{"compound": "Zr5Ge3", "space_group": "P6_3/mcm", "method": "r2SCAN meta-GGA", "highest phonon energy [meV]": 37}